* underdense amorphous InGaZnO4 of density 5.24 g/cm³, O atom (bonded to 2 Ga and 1 Zn; to 1 In, 1 Ga and 1 Zn without the defect; 1.89 Å from the defect) at an O vacancy (charge +2; the missing O was bonded to 2 Ga and 1 Zn; nearest metals Ga at 2.2 Å, Zn at 2.3 Å, Ga at 2.6 Å, Zn at 3.0 Å and Ga at 3.3 Å): LAK on r2SCAN geometries (remark: such values missed their lab check; a learned potential made the glass; the structure isn't a minimum in HSE06; includes a lasting rearrangement of the glass) oxygen-17 quadrupolar coupling C_Q 5.00 MHz